First-principles data

r2SCAN+rVV10 predicts that a substitutional Au impurity at the Rh site in tetragonal Y$_{2}$IrRh (P4/mmm) (1 out of 8) has a density of states within about 0.4 eV of the Fermi level of 0.418 states/eV per atom.

LDA predicts that orthorhombic Ni$_{2}$PO$_{5}$ (Fddd) has a density of states within about 0.4 eV of the Fermi level of 0.313 states/eV per atom and a largest spin moment on one atom of 1.149 μB.

r2SCAN gives tetragonal ZrTa$_{3}$Nb$_{4}$ (P4/mmm) a density of states within about 0.4 eV of the Fermi level of 1.435 states/eV per atom.

rev-vdW-DF2 gives Bi substituting for Hf in HfTiTe4 (P2/m) (1 in 4) a density of states within about 0.4 eV of the Fermi level of 0.375 states/eV per atom.

r2SCAN gives a substitutional Bi impurity at the Sn site (site 3 of 3) in tetragonal Ni$_{5}$Sn$_{7}$ (I4mm) (1 out of 21) a density of states within about 0.4 eV of the Fermi level of 0.433 states/eV per atom.

r2SCAN gives a substitutional Ag impurity at the In site in orthorhombic PdAu$_{5}$In$_{2}$ (Pbam) (1 out of 8) a density of states within about 0.4 eV of the Fermi level of 0.328 states/eV per atom.

PBEsol gives orthorhombic PbHgSn$_{2}$Se$_{4}$ (Cccm) a density of states within about 0.4 eV of the Fermi level of 0.289 states/eV per atom.

HSEsol predicts that monoclinic Zr$_{6}$C$_{5}$O (C2/m) has a density of states within about 0.4 eV of the Fermi level of 0.177 states/eV per atom.

r2SCAN predicts that orthorhombic HfTi$_{3}$C$_{2}$N$_{2}$ (Pmmm) has a density of states within about 0.4 eV of the Fermi level of 0.278 states/eV per atom.

r2SCAN predicts that the neutral Al vacancy (next to 9 Al and 3 Cu) in rhombohedral Cu$_{2}$Al$_{5}$ (R$\bar{3}$m) (49 atoms per supercell) has a density of states within about 0.4 eV of the Fermi level of 0.330 states/eV per atom.

BEEF-vdW predicts that the neutral In vacancy (next to 3 Ag, 6 In, 1 Ni and 1 Pd) in trigonal PdNi$_{2}$Ag$_{3}$In$_{9}$ (P3m1) (45 atoms per supercell) has a density of states within about 0.4 eV of the Fermi level of 0.347 states/eV per atom.

PBEsol predicts that monoclinic W$_{3}$TaNb$_{2}$Pt$_{6}$ (C2/m) has a density of states within about 0.4 eV of the Fermi level of 0.661 states/eV per atom and an energy of mixing from WNbPt2 and WTaPt2 in the Cmmm structure of -0.893 meV/atom.

HSE06 predicts that a substitutional Hf impurity at the Ti site in tetragonal TiCuAl$_{4}$ (I4/mmm) (1 out of 4) has a density of states within about 0.4 eV of the Fermi level of 0.582 states/eV per atom.

AM05 predicts that I substituting for Te in MgPtTe (F-43m) (1 in 8) has a density of states within about 0.4 eV of the Fermi level of 0.233 states/eV per atom.

r2SCAN predicts that a neutral N interstitial defect in cubic LaAg$_{5}$ (F$\bar{4}$3m) (24 atoms per supercell) has a density of states within about 0.4 eV of the Fermi level of 0.435 states/eV per atom.

PBEsol predicts that a substitutional Cd impurity at the Mg site in hexagonal MgLa$_{3}$Bi$_{5}$ (P6$_{3}$/mcm) (1 out of 4) has a density of states within about 0.4 eV of the Fermi level of 0.574 states/eV per atom.

HSE03 predicts that Cu substituting for Pd in Sr2PdNiAs4 (Pm) (1 in 4) has a density of states within about 0.4 eV of the Fermi level of 0.321 states/eV per atom.

AM05 predicts that tetragonal TaVPd$_{2}$ (P4mm) has a density of states within about 0.4 eV of the Fermi level of 0.881 states/eV per atom and a largest spin moment on one atom of 0.001 μB.

r2SCAN predicts that a substitutional Al impurity at the Ni site in rhombohedral ZrNi$_{3}$S$_{3}$ (R$\bar{3}$) (1 out of 12) has a density of states within about 0.4 eV of the Fermi level of 0.496 states/eV per atom, a spin polarisation near the Fermi level of -17.64 %, a net spin moment of the cell of 2.307 μB and a largest spin moment on one atom of 0.454 μB.

HSE06 predicts that a substitutional Sn impurity at the In site in orthorhombic Pt$_{8}$In$_{2}$P (Cmmm) (1 out of 6) has a density of states within about 0.4 eV of the Fermi level of 0.307 states/eV per atom.

LDA (VWN) gives A15 Cr$_{3}$Ge a density of states within about 0.4 eV of the Fermi level of 0.771 states/eV per atom.

HSE06 predicts that a neutral Si-on-Ni antisite defect in hexagonal ScNi$_{2}$Si (P6$_{3}$/mmc) (32 atoms per supercell) has a density of states within about 0.4 eV of the Fermi level of 0.285 states/eV per atom.

HSE06 predicts that a substitutional Sn impurity at the Ge site in monoclinic La$_{3}$Al$_{4}$Ge$_{2}$ (C2/m) (1 out of 6) has a density of states within about 0.4 eV of the Fermi level of 0.296 states/eV per atom.

r2SCAN+D3(BJ)-ATM gives a substitutional Mg impurity at the Ag site in tetragonal NbAgIn$_{2}$ (P4/mmm) (1 out of 8) a density of states within about 0.4 eV of the Fermi level of 0.348 states/eV per atom.